an As dangling bond (backed by one As, one Ga and one In) with added SH near the interface of Al2O3 on As-terminated In0.5Ga0.5As(001), 1.3 Å into the In0.5Ga0.5As from interface 2, the lower As-terminated (001) face of In0.5Ga0.5As against Al2O3 / HISS (remark: one site in one model; the site was built around H, so may be tight; a lower structure may be missing; the passivant also bonds to other atoms; a nearby site is lower; a lower state of another sort isn't counted; not checked against measurements) / passivation reaction energy (negative if exothermic) exchanging atoms with orthorhombic S8 and H2 molecules (Fermi level at mid-gap of In0.5Ga0.5As) -0.38 eV / passivation reaction energy (negative if exothermic) from H2S, releasing 1/2 H2 (Fermi level at mid-gap of In0.5Ga0.5As) 0.12 eV
an O vacancy with added SH near the interface of amorphous SiO2 on amorphous InGaZnO4, 1.3 Å into the amorphous InGaZnO4 from interface 1 / HISS (remark: one site in one model; a lower structure may be missing; the passivant doesn't stay bonded at the defect; includes a wider rearrangement of the stack; an unsure charge correction; not checked against measurements) / passivation reaction energy (negative if exothermic) exchanging atoms with orthorhombic S8 and H2 molecules (Fermi level at mid-gap of amorphous InGaZnO4) -2.60 eV / passivation reaction energy (negative if exothermic) from H2S, releasing 1/2 H2 (Fermi level at mid-gap of amorphous InGaZnO4) -2.10 eV